DFT results

Hf2VSi2Ge (Cmmm) / HLE17 / density of states within about 0.2 eV of the Fermi level: 0.684 states/eV per atom